Computed values

| crystal | symmetry | case | theory | result |
|---|---|---|---|---|
| Fe<sub>2</sub>PtPdNi<sub>4</sub> | P4/mmm, no. 123 | neutral Fe antisite on the Pd site (FePd), 32-atom cell | r²SCAN | DOS within ~0.4 eV of E<sub>F</sub> 0.609 states/eV per atom; DOS spin polarization near E<sub>F</sub> -57.94 %; net magnetic moment of the simulation cell (spin only) 44.03 Bohr magnetons; highest spin magnetic moment among all atomic sites 3.354 Bohr magnetons |
| Ti<sub>2</sub>V<sub>2</sub>Cr | Fmmm, no. 69 | - | optPBE-vdW | DOS within ~0.4 eV of E<sub>F</sub> 1.560 states/eV per atom |